DFT results

Crystal, System, Method, Remark, Result
wurtzite Al0.75Sc0.25N with Y on 4.17% of the cation sites, "stress-free, one quasi-random Al34Sc12Y2N48 cell, single domain", r2SCAN, not checked against measurements, elastic stiffness constant C11 313 GPa; elastic stiffness constant C12 144 GPa; elastic stiffness constant C13 126 GPa; elastic stiffness constant C33 242 GPa; elastic stiffness constant C44 100 GPa
reaction AlCpI* → Al(Cp)* + I* on Al/Ir-terminated IrAl(110), -, r²SCAN+rVV10//rev-vdW-DF2, "the same calculation in rev-vdW-DF2 missed its lab check; the saddle has no imaginary mode on a rigid slab; close to its periodic image, so may depend on the cell's size", Ea from the adsorbed reactant 0.66 eV
vacuum-separated HfO2 (011) slab containing 8 cation planes and constructed from the non-centrosymmetric orthorhombic structure (space group Pca2_1), "polar axis [001], clean surfaces, cell relaxed in plane, unrelaxed areas, surfaces named by the polarization before relaxation", r²SCAN+rVV10, "not checked against measurements; the film left that phase as it relaxed, and what it became depends on the search", mean cation q_Bader (cation layer 1 from the +P face) 2.61 e; mean cation q_Bader (cation layer 2 from the +P face) 2.62 e; mean cation q_Bader (cation layer 3 from the +P face) 2.63 e; mean cation q_Bader (cation layer 4 from the +P face) 2.64 e; mean cation q_Bader (cation layer 5 from the +P face) 2.64 e; mean cation q_Bader (cation layer 6 from the +P face) 2.63 e
Si(001)-(2×1):Cl, "reaction AsH3(g) + Cl* → AsH2* + HCl(g) (exchange with a surface group; the two bonds swap partners) at a surface Ge atom next to Si, in-plane supercell area of 2.36 nm²", transition-state theory on HSE06-D3(BJ)//r²SCAN+rVV10 with a CCSD(T) cluster correction, not checked against measurements, common logarithm of the reaction rate in s⁻¹ per open site under 1 Torr of reactant gas at 400 °C -3.7; common logarithm of the reaction rate in s⁻¹ per open site under 1 Torr of reactant gas at 600 °C -2.2; common logarithm of the reaction rate in s⁻¹ per open site under 1 Torr of reactant gas at 800 °C -1.2; common logarithm of the reaction rate in s⁻¹ per open site under 1 Torr of reactant gas at 1000 °C -0.5
amorphous In-Ga-Zn oxide (In:Ga:Zn = 2:2:1), "O atom (bonded to 1 In, 1 Ga and 2 Zn; 3.67 Å from the defect) at interstitial H (charge -1; as H on metal; nearest metals Zn at 1.9 Å, In at 1.9 Å, In at 2.1 Å, In at 3.2 Å and In at 3.3 Å)", HSE06 on r²SCAN geometries, such values missed their lab check; a learned potential made the glass; usually not the lowest form at this charge, oxygen-17 quadrupolar coupling C_Q -3.70 MHz
CuAu-type InGaAs2, "antisite In on the As sublattice (In_As), In and Ga in alternate (001) planes (the real alloy is mostly random), charge 0, atom: In with 2 Ga at 2.53 Å and 2 In at 2.86 Å, part of the defect", PBEsol ΔSCF on r²SCAN geometries, "such values missed their lab check, which had only other elements; one k-point can split like atoms by about 0.3 eV; less sure, as charge may have moved towards the hole", In 3d core-level shift relative to the perfect crystal -0.50 eV
neutral Be atom interacting with a neutral Ge atom in vacuum, lowest unrestricted SCF solution located, scalar-relativistic MP2, unlike r2SCAN's, twice the total spin projection (2S_z) at 1.1 Å 0.00
wurtzite-type Al0.67Sc0.33N with gallium substituted on 16.7% of the cation sites, "(0001) film, in-plane biaxial strain +2%, a single quasi-random Al24Sc16Ga8N48 configuration", r2SCAN, not checked against measurements, unit-cell parameter a 3.338 Å; cell parameter c 4.941 Å